1. CHfNSc in R3m, no. 160: r²SCAN D<sub>calc</sub> 8.57 g/cm³, energy above the lowest-energy combination of other phases 100 meV/atom, cohesive energy E<sub>c</sub> 7.23 eV atom⁻¹, D(E<sub>F</sub>) 0.08 per eV per atom
2. Sr2MnSbO6 in I4/m: r2SCAN+U modulus of rigidity (G) 78 GPa, Young's modulus (Y) 200 GPa
3. O<sub>10</sub>Sn<sub>3</sub>Ti<sub>2</sub> in Cmm2, no. 35, Sn-site Zn (Zn<sub>Sn</sub>): r2SCAN, against HSE06's band edges donor transition level below the conduction band minimum 2.98 eV, acceptor ionisation energy (E<sub>A</sub> − E<sub>V</sub>) 0.62 eV, trap depth of the deepest defect level, relative to the nearest band edge 0.62 eV
4. In<sub>5</sub>Te<sub>6</sub> in C2/m, no. 12: r2SCAN+rVV10 D<sub>calc</sub> 6.65 g/cm³, energy above the lowest-energy combination of other phases 26 meV/atom, cohesive energy E<sub>c</sub> 2.97 eV atom⁻¹, D(E<sub>F</sub>) 0.25 per eV per atom